First-principles data

| Formula | Space group | System | Method | Remark | Surface energy per unit area [J m⁻²] |
|---|---|---|---|---|---|
| YMnPdSi2 | No. 119 | (100) surface plane, slab thickness = 8.0 Å | optPBE-vdW | doubtful: it includes the strain energy of another functional's geometry | 1.82 |
| Na4HgP2 | No. 166 | (11-20) surface plane, slab thickness = 9.9 Å | revTPSS | doubtful: it includes the strain energy of another functional's geometry | 0.39 |
| Ru2CoNiAl4 | No. 139 | (100) surface plane, slab thickness = 6.2 Å | r2SCAN | - | 2.25 |
| Sc4Zr | No. 87 | (110) surface plane, slab thickness = 10.1 Å | r2SCAN+SOC | doubtful: it includes the strain energy of another functional's geometry | 1.35 |
| Cu2ZrS3 | No. 12 | (001) surface plane, slab thickness = 12.8 Å | r2SCAN | - | 0.45 |
| SrHfIr2Al | I-4m2 | (100) surface, 8.5 Å film | r2SCAN | - | 1.45 |
| Pt5PdCu6 | No. 10 | (001) surface plane, slab thickness = 6.5 Å | PBEsol | - | 1.73 |
| MnFeB3 | No. 63 | (001) surface plane, slab thickness = 8.8 Å | r2SCAN+rVV10 | doubtful: it includes the strain energy of another functional's geometry | 2.90 |
| Ca2ZnGa6 | No. 12 | (110) surface plane, slab thickness = 15.1 Å | HISS | doubtful: it includes the strain energy of another functional's geometry | 0.81 |
| TaNb2As | No. 82 | (100) surface plane, slab thickness = 10.3 Å | PET-OMAD-S (machine-learned potential) | - | 2.17 |
| Pd3In2As | No. 36 | (010) surface plane, slab thickness = 10.2 Å | SevenNet-l3i5 (machine-learned potential) | - | 0.54 |
| MoCr4 | No. 87 | (100) surface plane, slab thickness = 16.1 Å | MS0 | doubtful: it includes the strain energy of another functional's geometry | 3.46 |
| Sr4HgPb2 | No. 166 | (11-20) surface plane, slab thickness = 8.5 Å | HSE06 | doubtful: it includes the strain energy of another functional's geometry | 0.56 |
| Ni3GeSi | P-6m2 | (11-20) surface, 9.5 Å film | mBEEF | doubtful: it includes the strain energy of another functional's geometry | 1.68 |
| V5Ga3 | No. 119 | (100) surface plane, slab thickness = 9.1 Å | N12 | doubtful: it includes the strain energy of another functional's geometry | 2.38 |
| Ca2MgNi2 | Immm | (100) surface, 10.3 Å film | HSE06 | doubtful: it includes the strain energy of another functional's geometry | 0.91 |
| Fe3Al2B2 | No. 65 | (100) surface plane, slab thickness = 4.3 Å | PBEsol | - | 3.14 |
| HfCu2 | No. 139 | (110) surface plane, slab thickness = 4.6 Å | LDA | doubtful: it includes the strain energy of another functional's geometry | 1.81 |
| PbSnTe2 | No. 166 | (11-20) surface plane, slab thickness = 4.5 Å | SCAN | doubtful: it includes the strain energy of another functional's geometry | 0.21 |
| La8Ag2Al | No. 12 | (110) surface plane, slab thickness = 4.9 Å | r2SCAN+SOC | - | 0.81 |
| Ga2Sn2Bi | No. 127 | (100) surface plane, slab thickness = 12.8 Å | PET-OMat-S (machine-learned potential) | - | 0.35 |
| LiSrP | No. 187 | (11-20) surface plane, slab thickness = 10.6 Å | LDA | doubtful: it includes the strain energy of another functional's geometry | 0.96 |
| anhydrous magnesium sulfate | No. 82 | (100) surface plane, slab thickness = 10.4 Å | MS-PBEl | doubtful: it includes the strain energy of another functional's geometry | 0.42 |
| Y3NiCu2Al3 | P-62m | (10-10) surface, 12.0 Å film | PBEsol | - | 1.54 |